First-principles data

rhombohedral perovskite LaAlO3, pair made of silicon replacing aluminum and calcium replacing lanthanum (SiAl–CaLa), q = 0, point group C1 / HSE06 at r2SCAN's lattice / average Si–O bond length over 6 bonds to the defect Si 1.813 Å